Computed values

r²SCAN run on tetragonal LiScO2 (lithium scandate) [#141] finished: cell volume per atom = 10.1 Å³ per atom
r²SCAN run on Mg2SiO4 [Fd-3m], (211) surface finished: γ_surf = 1.75 J/m^2
r2SCAN+rVV10 run on Mg2VSe4F [C2/m] (remark: the magnetic order is undecided) finished: max. atomic moment = 1.93 μ_B, saturation magnetisation μ_0M_s = 0.00 T, magnitude of the spin polarisation of the Fermi-level density of states = 0.00 %, energy by which FM order is favored over the best competing order = -3 meV per magnetic atom
r2SCAN+rVV10 run on monoclinic Ru2WO7 [#14] finished: cell volume per atom = 11.1 Å³ per atom